Calculated properties

* TaN (space group P-6m2), freestanding 3.05-nm-thick (10-10)-oriented thin film, 24-atomic-layer slab, asymmetrically terminated, topmost layer Ta, 300 K, J ∥ [1-210]: RPBE on rescaled r²SCAN geometries (remark: not checked against measurements) Sharvin conductance per unit width with EF shifted by -0.2 eV 13.5 G₀/nm, Sharvin conductance per unit width with EF shifted by -0.1 eV 12.0 G₀/nm, Sharvin conductance per unit width with EF shifted by +0.1 eV 8.86 G₀/nm, Sharvin conductance per unit width with EF shifted by +0.2 eV 6.85 G₀/nm
* Al3Os2 (space group I4/mmm), freestanding 0.36-nm-thick (101)-oriented thin film, atomic layers: 6, termination: Al on both faces, as-cut spacing to next Al layer: 0.59 Å, temperature: 300 K, transport direction: [010]: PBEsol + non-self-consistent spin-orbit coupling on rescaled r²SCAN geometries (remark: not checked against measurements) Sharvin conductance per unit width with EF shifted by -0.2 eV 1.89 G₀/nm, Sharvin conductance per unit width with EF shifted by -0.1 eV 2.37 G₀/nm, Sharvin conductance per unit width with EF shifted by +0.1 eV 2.05 G₀/nm, Sharvin conductance per unit width with EF shifted by +0.2 eV 1.45 G₀/nm